Computed values

1. Sc3Al2N5 (R-3m), O substituting for N (site 3 of 3), 1 in 20: TPSS (remark: doubtful: it includes the strain energy of another functional's geometry) energy of substitution -2.76 eV
2. WPd₂Au₂ intermetallic (Cm, monoclinic): MS-B86bl computed band-gap energy 0.00 eV
3. tin germanide (SnGe) (Cm, monoclinic): optB88-vdW N(E) within ~0.4 eV of EF 0.160 states/eV per atom
4. W₂S₂SeTe (P3m1, trigonal), As_Te center (site 2 of 2), substitution level 1/6: PET-OMat-S (machine-learned potential) (remark: doubtful: it includes the strain energy of another functional's geometry) energy of substitution -0.01 eV
5. barium strontium ruthenium oxide (BaSrRu₂O₆) (I4̄2m, tetragonal), (100) slab, film 11.1 angstroms in thickness: r2SCAN N(E) within ~0.2 eV of EF 0.347 states/eV per atom, spin polarization near the Fermi level -63.53 %, highest spin moment of any atom 1.284 Bohr magnetons
6. AsNF2 (Cmc21): r2SCAN+D3(BJ) polycrystalline shear modulus in the Voigt-Reuss-Hill approximation 5.84 GPa, aggregate Young's modulus Y (VRH) 15.62 GPa, VRH Poisson's ratio 0.337
7. Ti₆Ir₅ intermetallic (Cmmm, orthorhombic), (010) slab, film 12.7 angstroms in thickness: PBEsol E_vac − EF 4.43 eV
8. Mn₃Ni intermetallic (I4/mmm, tetragonal), (100) slab, film 3.5 angstroms in thickness: PBEsol+SOC surface energy σ 3.04 J/m^2